Calculated properties

With r2SCAN, we obtain for MnNi6As in No. 123 a bulk modulus of 190 GPa.
Calculations on SrAg2SnSe4 in No. 23 with r²SCAN+rVV10 yield a bulk modulus of 40 GPa.
Calculations on Ba2Ru3O8 in No. 12 with r2SCAN yield a bulk modulus of 119 GPa.
Calculations on HfNiSi2 in No. 129 with r2SCAN yield a bulk modulus of 147 GPa.
Calculations on Ir3Te8 in R-3 with PBEsol yield a bulk modulus of 80 GPa.
With r²SCAN+rVV10, we obtain for Ba3Sb2S7 in No. 1 a bulk modulus of 32 GPa.
Calculations on Ag2CdIn2Sn in Fmm2 with r²SCAN+rVV10 yield a bulk modulus of 70 GPa.
With r2SCAN, we obtain for Ba24MnMo7O48 in No. 1 a bulk modulus of 94 GPa.
Calculations on Dy3S2Cl5 in No. 62 with r²SCAN+rVV10 yield a bulk modulus of 60 GPa.
With r²SCAN+U+rVV10, we obtain for Mn3In2Cl8 in No. 166 a bulk modulus of 19 GPa.
With r²SCAN+rVV10, we obtain for Nd5SnTe5 in No. 12 a bulk modulus of 48 GPa.
Calculations on ScNiGa5 in P4/mmm with r2SCAN yield a bulk modulus of 98 GPa.